Calculated properties

[DFT (r2SCAN)] NaInTe (space group Cmcm): ρ_calc = 4.596 g/cm3, mean nearest-neighbor separation = 2.985 Å, length of lattice vector a = 4.226 Å, unit-cell edge length b = 17.78 Å, c lattice constant = 5.104 Å, average distance from the Na site to its 8 nearest neighbors = 3.412 Å
[DFT-PBEsol] Na2MgSiS4 (space group I-42m), at the lattice parameters of Na2MgGeS4: directional harmonic mean hole mass ⟨1/mh*⟩⁻¹ = 0.982 m_e, VRH shear modulus G = 14.17 GPa, polycrystalline Young's modulus (Hill) = 37.04 GPa, c11 = 47.02 GPa, c12 = 22.89 GPa
[DFT-PBEsol] Ni3CuInBi (space group P3m1): length of lattice vector a = 4.334 Å, c lattice constant = 5.327 Å, ρ_calc = 10.79 g/cm3, mean nearest-neighbor separation = 2.539 Å
[DFT (r2SCAN)] In3Al2Sb2As3 (space group Imm2): directional harmonic mean hole mass ⟨1/mh*⟩⁻¹ = 0.095 m_e
[PET-OMAD-S (machine-learned potential)] ordered Sr2Au3Al0.5Ga0.5 (space group Fmm2): mean atomic volume = 24.5 Å³ per atom
[DFT-PBEsol] Al6N2P3As (space group P3m1), pressure: 2 GPa: power reflection coefficient at 589 nm = 26.93 %, n(589 nm) = 3.152, optical constant k at λ = 589 nm = 0.126, n(193 nm) = 1.781, optical constant k at λ = 193 nm = 2.542
[HSE03] TiZnCd2 (space group P4/mmm), at the lattice parameters of TiZnIn2 (remark: doubtful: differences from other cells or methods may come from unequal k-meshes, smearings or other settings): VRH shear modulus G = 38.62 GPa, polycrystalline Young's modulus (Hill) = 98.75 GPa, c11 = 109.1 GPa, c12 = 48.69 GPa, c13 = 60.87 GPa, c33 = 110.6 GPa
[DFT (r2SCAN)] marcasite FeS2 (space group Pnnm), -1.2% uniaxial strain along [010]: directional harmonic mean hole mass ⟨1/mh*⟩⁻¹ = 0.741 m_e, strain energy = 2.671 meV per atom, longitudinal stress in uniaxial tension (+) or compression (−) = -5.151 GPa
[hybrid DFT (HSE06)] Hf2Ge (space group I4/mcm), +3% [110] uniaxial strain, lateral dimensions fixed (remark: doubtful): strain energy = 13.08 meV per atom
[DFT (r2SCAN)] Fe14CoCd (space group Cmmm), (001) biaxial strain, ε = +2.4%: first-shell Fe bond distance (max.) = 3.161 Å, perpendicular strain ε⊥ along the (001) normal = -1.833 %
[r2SCAN+D3(BJ)] C7H9NO2S (space group P1), +1.5% (100) biaxial strain, out-of-plane dimension fixed: mean nearest-neighbor separation = 1.160 Å, shortest C–neighbor distance in the first coordination shell = 1.081 Å, first-shell C bond distance (max.) = 1.498 Å
[PBEsol+D3] In4Pb (space group P-3m1): DOS within ~0.2 eV of EF = 0.438 states/eV per atom